First-principles data

HISS + one-dimensional multiphonon theory with HSE06 coupling predicts that the Hg(Ga) defect in Ga1 In1 O4 Zn1 in P2/m, no. 10 (with its cations ordered, net spin 0 μB at charge +1 and 1 μB at charge 0) (remark: a lower electronic state was found; such values missed their lab check badly, and real capture can be far faster) has a direct multiphonon hole capture cross-section at room temperature, charge state 0 of 8.5e-17 cm².
r2SCAN+rVV10 predicts that layered hexagonal (held flat) AlN with Er on 16.7% of the cation sites (stress-free, one quasi-random Al40Er8N48 cell) (remark: not checked against measurements) has a lattice parameter a of 3.392 Å and a unit-cell edge c of 4.358 Å.
TASK on r2SCAN geometries gives InGaZnO4 in the R3m structure with 25% Y occupancy of the Zn positions (dopant density 3.1×10²¹ cm⁻³) (crystal with Ga and Zn in separate layers, periodic array of neutral dopants, at the undoped r2SCAN lattice, no spin-orbit coupling) (remark: not checked against measurements) an energy shift of the bottom of the conduction band on doping, with the cores of the host atoms lined up of -0.086 eV, a spectral weight retained by the conduction band edge of 93 % and a projection of the CBM state onto Y of 2.6 %.
HSE06 gives Co on Ga's site in β-Ga2O3 in C2/m (in its lowest form at each charge) (remark: the spin is unsure; not checked against measurements) a relaxation volume of the defect with charge 0 of -4.2 Å³, a formation energy sensitivity to equibiaxial tensile strain in the (001) plane for the defect with charge 0, ∂E_form/∂ε of 71 meV/% and a ∂E_form/∂ε for [100] uniaxial loading with free lateral relaxation, tensile strain positive, charge 0 of 17 meV/%.
PBEsol ΔSCF on r2SCAN+rVV10 geometries predicts that an N atom (in C6H4N3; bonded to 2 N, and to Zr of the surface) of reacted benzotriazole (split into C6H4N3 (on Zr) and H (on O)) on hydroxylated m-ZrO2(-111) slab with 4.5 bridge-bonded OH per nm² of surface (coverage 0.75 per nm²) (remark: its lab check passed, but had no case like this; other products may be lower) has a N 1s binding energy (referenced to the vacuum level of the adsorbate-free surface, calibrated to one measured line) of 405.10 eV.
LAK on r2SCAN geometries gives an In atom (bonded to 5 O; 3.80 Å from the defect) at an O vacancy (charge +2; the missing O was bonded to 3 In and 1 Ga; nearest metals In at 2.2 Å, In at 2.3 Å, In at 2.4 Å, Ga at 2.4 Å and In at 3.1 Å) in amorphous In-Ga-Zn oxide (In:Ga:Zn = 4:1:1) (remark: such values missed their lab check, which had only other elements; a learned potential made the glass) a C_Q(¹¹⁵In) of -87 MHz.
PBE0-D3(BJ)//ωB97X-D3(BJ) predicts that the gas-phase EI fragmentation pathway InH(NH2) + e⁻ → In(NH2) + H⁺ + 2e⁻ (remark: not checked against measurements) has a thermochemical threshold at 0 K of 14.70 eV.
RPBE//rev-vdW-DF2 predicts that the reaction CH2C(C)CHO* + O* → CH2C(C)CO* + OH* on Ru(10-15) has an activation energy relative to the separately adsorbed reactants of 2.20 eV.
transition-state theory on RPBE//r2SCAN+rVV10 gives the reaction SnH2* → Sn* + H2(g) (elimination from an adsorbed fragment; the group's H leaves with one of its own H atoms) bridging neighbouring atoms of two dimers in one row (Si and Si) on otherwise unpassivated Si(001)-(2×1) (2.36 nm² cell) (remark: not checked against measurements; a state with two lone dangling bonds may have a lower, spin-polarized form) a common logarithm of the reaction rate constant over the barrier (s⁻¹) at T = 400 °C of 3.6, a common logarithm of the reaction rate constant over the barrier (s⁻¹) at T = 600 °C of 6.0, a common logarithm of the reaction rate constant over the barrier (s⁻¹) at T = 800 °C of 7.4 and a common logarithm of the reaction rate constant over the barrier (s⁻¹) at T = 1000 °C of 8.5.
r2SCAN predicts that oxygen-vacancy–hydrogen complex near the interface of an amorphous Al2O3 film on amorphous InGaZnO4 (2.0 Å into the amorphous Al2O3 from interface 1) (remark: one site in one model; a metastable level in HSE06; the passivant doesn't stay bonded at the defect; its depth differs with its charge; the same calculation in HSE06 missed its lab check) has a +2/+1 CTL referenced to the VBM of amorphous InGaZnO4 of 0.82 eV.
r2SCAN+rVV10 gives the reaction Zr-O + H2O → Zr-OH + H-O of one molecule with one Zr-O bond in amorphous Zr2Al2O7 (at one 2.18 Å bond picked for a low transition state, with the attacked Zr bonded to 6 O, and the leaving O to 3 Zr at angles of 104° and 133° to the bond) (remark: a learned potential made the glass; other bonds change too; rough, as the saddle's unstable mode wasn't resolved; the attacked bond doesn't fully break; a higher saddle may lie on the way) a ZPE correction to the barrier measured from the separated reactants (free gas and empty glass) of 0.05 eV.
a mean-field microkinetic model on RPBE//rev-vdW-DF2 (worse than guessing on published processes) gives thermal ALD of CoSi2 on Si-terminated CoSi2(111) from Co(iPr-amd)2, then Si3H8 (doses: 10 Pa for 2 s then 100 Pa for 10 s, with 5 s purges, iPr-amd: N,N'-diisopropylacetamidinate) (remark: this model missed its lab check; growth from the precursor alone may be false; the precursor already loosens a ligand as it lands; the model has no sink for the precursor's carbon, so any that stays limits growth; the precursor may be bound too weakly, as this method favours another spin; saturation is unsure, as dense layers rebuild the surface; no growth of CoSi2; that may be false, as this functional puts deposition too far uphill) a net Co deposition per ALD cycle at 100 °C of 0.00 atoms/nm², a net Si deposition per ALD cycle at 100 °C of 0.00 atoms/nm², a net Co deposition per ALD cycle at 200 °C of 0.00 atoms/nm², a net Si deposition per ALD cycle at 200 °C of 0.00 atoms/nm², a net Co deposition per ALD cycle at 300 °C of 0.00 atoms/nm² and a net Si deposition per ALD cycle at 300 °C of 0.00 atoms/nm².